Simulation summary

r2SCAN run on AlN, Sc replacing Al adjacent to Ge replacing Al, most stable geometry for each charge state (remark: its two charges lie on unlike sites or axes; not checked against measurements) finished: ε(1+/1-) − E_v = 3.99 eV, pressure derivative of the (+1/-1) level position above the valence-band maximum = 22 meV/GPa, pressure coefficient of the (+1/-1) transition level relative to the conduction band, as depth below the CBM = 20 meV/GPa